Computed values

When Cd$_{6}$SeS$_{3}$Te$_{2}$ in No. 5 is calculated with r2SCAN meta-GGA (remark: without LO-TO splitting), the ω$_{max}$(Γ) is 266 cm^-1.

We ran PET-OMAD-S+D3(BJ) (machine-learned potential) on N$_{3}$Cl in No. 36 (pressurized to 4 GPa) (remark: without LO-TO splitting) and found that its ω$_{max}$(Γ) is 2208 cm^-1.

When K$_{2}$Tl$_{3}$InCl$_{6}$ in No. 5 is calculated with PET-OMAD-S (machine-learned potential) (remark: without LO-TO splitting), the ω$_{max}$(Γ) is 148 cm^-1.

We ran DFT (PBEsol) on IrCu in I41/amd (remark: without LO-TO splitting) and found that its ω$_{max}$(Γ) is 233 cm^-1.

We ran HSE06 hybrid DFT on Sr3SSe2 in P-3m1 (+1% uniaxial strain along [1-100], other dimensions held) (remark: without LO-TO splitting) and found that its ω$_{max}$(Γ) is 231 cm^-1.

We ran HSE06 hybrid DFT on L12 MnNi3 in Pm-3m (-2% uniaxial strain along [110]) (remark: without LO-TO splitting) and found that its ω$_{max}$(Γ) is 299 cm^-1.

When CuHgAs in No. 186 is calculated with r2SCAN meta-GGA (remark: without LO-TO splitting), the ω$_{max}$(Γ) is 198 cm^-1.

We ran DFT (PBEsol) on MnFe$_{2}$Al in No. 225 (at the lattice parameters of MnFe$_{2}$Ga) (remark: without LO-TO splitting) and found that its ω$_{max}$(Γ) is 382 cm^-1.

When CaGa2Sb2O7 in R32 is calculated with HSE06 hybrid DFT (remark: without LO-TO splitting), the ω$_{max}$(Γ) is 882 cm^-1.

When NiSi$_{2}$ in No. 225 (biaxially strained by -2.25% in the (110) plane) is calculated with HSE06 hybrid DFT (remark: without LO-TO splitting), the ω$_{max}$(Γ) is 373 cm^-1.

When LiMgPdSn-type TiFeCoAl is calculated with PET-OMAD-S (machine-learned potential) (remark: without LO-TO splitting), the ω$_{max}$(Γ) is 356 cm^-1.

We ran r2SCAN meta-GGA on Ag2BePbSe4 in No. 82 (remark: without LO-TO splitting) and found that its ω$_{max}$(Γ) is 456 cm^-1.